Compound & Symmetry & System & Method & Remark & Result \\
\hline
Pt3 Y2 Zn1 & R-3m, no. 166 & - & r2SCAN & - & cell volume per atom 18 Å3/atom \\
Ti5W & Cmmm & - & optB88-vdW & - & DOS within ~0.2 eV of E$_F$ 1.554 states/eV per atom \\
Ag1 O4 Sb1 Zn1 & I-4, no. 82 & on the lattice of AgZnAsO4 & LDA & - & DOS within ~0.2 eV of E$_F$ 0.243 states/eV per atom \\
monoclinic InTaO$_4$ & - & - & HSE06 & - & calculated VBM–CBM gap 5.3 eV \\
ScAgSeTe & R-3m & at 1.5 GPa & HSE06 & - & calculated VBM–CBM gap 1.8 eV \\
ZnCdTe2 & P-4m2 & 1 + 1 superlattice & rVV10 & - & calculated VBM–CBM gap 0.6 eV \\
ordered Ge$_{0.75}$Si$_{0.25}$ & P-6m2, no. 187 & - & r2SCAN & doubtful & c-axis lattice thermal conductivity at room temperature 32.94 W/m·K \\
Mg2CdHgS2Se2 & Pmm2 & -1.5% biaxial strain in the (010) plane & PBEsol & - & lowest zone-centre optic mode frequency (negative when imaginary) 30.23 cm-1 \\
SrCdH2O2F2 & Pm & on the lattice of CaCdH2O2F2 & LC-ωPBE & - & calculated VBM–CBM gap 10.8 eV \\
Au2 Pd1 Zn1 & I-4m2, no. 119 & - & PBEsol & - & cell volume per atom 16 Å3/atom \\
ordered MgSn$_{0.75}$Ge$_{0.25}$Sb$_2$ & P1, no. 1 & - & PBEsol & - & isotropic aggregate V$_S$ 1.843 km s⁻¹; elastic-constant Debye temperature T$_D$ 190.6 K \\
Ca1 S2 & Immm, no. 71 & - & SevenNet-l3i5 (machine-learned potential) & - & bulk modulus 42 GPa \\